DFT results

Ge-I, tin at a substitutional site adjacent to bismuth at a substitutional site, at the measured lattice, charge +1, atom: Bi with 3 Ge at 2.67 to 2.68 Å and 1 Sn at 2.81 Å, part of the defect
functional: r²SCAN ΔSCF
remark: such values missed their lab check, which had only other elements; one k-point can split like atoms by about 0.3 eV; the frozen core may make Bi's shifts too large
Bi 4f binding energy minus that of bismuth substituting for germanium in charge state +1: -0.09 eV
initial-state term of ΔEB(Bi 4f) (reference: Bi on the Ge site, defect charge +1): -0.09 eV
core-hole screening contribution to the Bi 4f binding-energy shift with respect to substitutional Bi_Ge with charge +1: 0.00 eV